Simulation summary

Formula	Symmetry	Case	Method	Remark	ΔEf [eV per atom]
orthorhombic InGaSe2	Imm2, #44	nanosheet, 1L	r2SCAN+D3(BJ)	-	-0.60
CoPt2	I4/mmm	-	r2SCAN	-	-0.17
orthorhombic Ni3Ge2	Pmma, #51	-	HSE06	doubtful: it includes the strain energy of another functional's geometry	-0.31
orthorhombic VPtB	Cmcm, #63	-	r2SCAN+SOC	doubtful: it includes the strain energy of another functional's geometry	-0.66
tetragonal cobalt distannide	I4/mcm, #140	-	LDA	doubtful: it includes the strain energy of another functional's geometry	-0.06
orthorhombic Sc2HfPd3Ge3	Amm2, #38	-	PET-OMat-S (machine-learned potential)	-	-0.88
monoclinic Hf4TiSSe9	Cm, #8	-	r2SCAN+rVV10	-	-1.52
tetragonal Y2SnS	I41/amd, #141	-	LDA	doubtful: it includes the strain energy of another functional's geometry	-1.46
tetragonal Sr4SbTe2Cl	I4/mmm, #139	-	PBEsol+D3(BJ)	doubtful: it includes the strain energy of another functional's geometry	-1.79
rhombohedral Zn2Al3GaSe8	R-3m, #166	-	r2SCAN	-	-0.87
trigonal InCdTiCl6	P312, #149	-	PBEsol	-	-1.29
tetragonal CoPt4Ni4	I4/mmm, #139	-	r2SCAN	-	-0.07
cubic Ba2SnBiO6	Fm-3m, #225	-	AM05	doubtful: it includes the strain energy of another functional's geometry	-1.93
orthorhombic InGaSe3	Cmc21, #36	-	r2SCAN+D3(BJ)	-	-0.70
Cu2CdGeS4	I-42m	-	PBEsol	-	-0.45
trigonal MgPbSnSe3	P3m1, #156	-	WC	doubtful: it includes the strain energy of another functional's geometry	-0.71